DFT results

[scalar-relativistic Hartree-Fock] homonuclear pair of neutral fluorine atoms in isolation, lowest potential curve found, separated-atom asymptote set to zero (remark: not checked against measurements): interatomic potential energy U(r) at r = 1.3 Å = 1.471 eV
[scalar-relativistic Hartree-Fock] two-atom system of uncharged K and Ta in free space, lowest potential curve found, separated-atom asymptote set to zero (remark: not checked against measurements; lacks spin-orbit coupling, which matters here): interatomic potential energy U(r) at r = 1 Å = 151.7 eV, interatomic potential energy U(r) at r = 1.1 Å = 101.2 eV, interatomic potential energy U(r) at r = 1.2 Å = 68.58 eV, interatomic potential energy U(r) at r = 1.3 Å = 47.38 eV, interatomic potential energy U(r) at r = 1.4 Å = 33.11 eV, interatomic potential energy U(r) at r = 1.5 Å = 23.28 eV
[scalar-relativistic ωB97M-V] two-atom system of uncharged Hf and Au in free space, lowest potential curve found, separated-atom asymptote set to zero (remark: not checked against measurements): interatomic potential energy U(r) at r = 0.45 Å = 7521.0 eV, interatomic potential energy U(r) at r = 0.5 Å = 5292.2 eV, interatomic potential energy U(r) at r = 0.6 Å = 2677.0 eV, interatomic potential energy U(r) at r = 0.7 Å = 1463.6 eV, interatomic potential energy U(r) at r = 0.8 Å = 836.5 eV, interatomic potential energy U(r) at r = 0.9 Å = 492.8 eV
[scalar-relativistic ωB97M-V] an isolated pair of neutral He and Ne atoms, lowest electronic state found, relative to the separate atoms (remark: the same calculation in r2SCAN missed its lab check on noble gases' repulsion below 80 eV): interatomic potential energy U(r) at r = 0.25 Å = 328.8 eV, interatomic potential energy U(r) at r = 0.3 Å = 217.7 eV, interatomic potential energy U(r) at r = 0.35 Å = 150.6 eV, interatomic potential energy U(r) at r = 0.4 Å = 108.6 eV, interatomic potential energy U(r) at r = 0.45 Å = 81.75 eV, interatomic potential energy U(r) at r = 0.5 Å = 64.11 eV